First-principles data

r2SCAN meta-GGA run on tetragonal Ti10AuSb5 (I422) finished: hyperbolic bandwidth = 0.00 eV, average imaginary part of the interband relative permittivity (800–2500 nm) = 40
r2SCAN meta-GGA run on Sc6AgAu5 (Cmmm) finished: hyperbolic bandwidth = 0.00 eV, average imaginary part of the interband relative permittivity (800–2500 nm) = 22
r2SCAN meta-GGA run on tetragonal YRhAg2 (P4/mmm) finished: hyperbolic bandwidth = 0.00 eV, average imaginary part of the interband relative permittivity (800–2500 nm) = 32
r2SCAN meta-GGA run on tetragonal Y5AgSi2 (I4/mcm) finished: hyperbolic bandwidth = 0.00 eV, average imaginary part of the interband relative permittivity (800–2500 nm) = 37
r2SCAN meta-GGA run on orthorhombic ScCo2Al10 (Cmcm) finished: hyperbolic bandwidth = 0.00 eV, average imaginary part of the interband relative permittivity (800–2500 nm) = 51
r2SCAN meta-GGA run on La3Zn8Ga3 (C2/m) finished: hyperbolic bandwidth = 0.00 eV, average imaginary part of the interband relative permittivity (800–2500 nm) = 48
r2SCAN+rVV10 run on rhombohedral BaCaN (R3m) finished: hyperbolic bandwidth = 0.53 eV, average imaginary part of the interband relative permittivity (800–2500 nm) = 1.7
r2SCAN meta-GGA run on Mg3Ag4Zn (I4/mmm) finished: hyperbolic bandwidth = 0.00 eV, average imaginary part of the interband relative permittivity (800–2500 nm) = 15
r2SCAN meta-GGA run on hexagonal BaAg2Al3 (P6/mmm) finished: hyperbolic bandwidth = 0.00 eV, average imaginary part of the interband relative permittivity (800–2500 nm) = 28
r2SCAN meta-GGA run on orthorhombic Th2Zn2In (Cmmm) finished: hyperbolic bandwidth = 0.00 eV, average imaginary part of the interband relative permittivity (800–2500 nm) = 45
r2SCAN meta-GGA run on Y2Pd5In (I4mm) finished: hyperbolic bandwidth = 0.00 eV, average imaginary part of the interband relative permittivity (800–2500 nm) = 48
r2SCAN meta-GGA run on monoclinic SrPd3Ag9 (C2/m) finished: hyperbolic bandwidth = 0.00 eV, average imaginary part of the interband relative permittivity (800–2500 nm) = 32
r2SCAN meta-GGA run on orthorhombic Cu4AuGa2 (Immm) finished: hyperbolic bandwidth = 0.00 eV, average imaginary part of the interband relative permittivity (800–2500 nm) = 32
r2SCAN meta-GGA run on hexagonal Y3Mg3Zn2Ga (P-62m) finished: hyperbolic bandwidth = 0.00 eV, average imaginary part of the interband relative permittivity (800–2500 nm) = 35
r2SCAN meta-GGA run on Ca2Cu3AuGe4 (P-4m2) finished: hyperbolic bandwidth = 0.00 eV, average imaginary part of the interband relative permittivity (800–2500 nm) = 30
r2SCAN meta-GGA run on hexagonal CaHgPb (P63/mmc) finished: hyperbolic bandwidth = 0.01 eV, average imaginary part of the interband relative permittivity (800–2500 nm) = 33